Simulation summary

## K₈SrCaW₄ReO₂₀(AsO₄) (space group P1)
r2SCAN meta-GGA results
formation energy per atom: -2.36 eV per atom

## ZrNiCu₂ (space group Pm)
r2SCAN meta-GGA results
formation energy per atom: -0.24 eV per atom

## O′-P₂O₅
r2SCAN+rVV10 results
formation energy per atom: -2.13 eV per atom
experimental value: P2O5 (M form, R3c): formation enthalpy -360 kcal/mol (291 K, from white P, combustion calorimetry)

## GaSnSe₂ (space group P3m1)
rev-vdW-DF2 results
formation energy per atom: -0.45 eV per atom

## SrCaTa2O6 (space group Pmc21)
r2SCAN meta-GGA results
formation energy per atom: -3.09 eV per atom

## TiVOsAl (space group F-43m)
r2SCAN meta-GGA results
formation energy per atom: -0.54 eV per atom

## SnSi₂S₆ (space group Ibam), no spin
r2SCAN+rVV10 results
formation energy per atom: -0.60 eV per atom

## LiSm₂YTe₅ (space group Cmc2₁)
r2SCAN meta-GGA results
formation energy per atom: -1.61 eV per atom

## DyZr₃N₂ (space group R3̄m), no spin
r2SCAN meta-GGA results
formation energy per atom: -1.28 eV per atom

## FeCo3 (space group P-6m2)
OFR2 results
formation energy per atom: 0.06 eV per atom

## ZnTi₂GeS₆ (space group Pnma)
r2SCAN+rVV10 results
formation energy per atom: -1.14 eV per atom

## HfPtGe (space group Pnma)
vdW-DF-cx results
formation energy per atom: -0.95 eV per atom